DFT results

1. InAl4Ga2P7 in Cm: PET-OMat-S (machine-learned potential) longitudinal speed of sound in a polycrystal 6.544 km/s, transverse speed of sound in a polycrystal 3.753 km/s, elastic Debye temperature 445.8 K
2. W3Mo in Immm: rev-vdW-DF2 volume 15.8 Å³/atom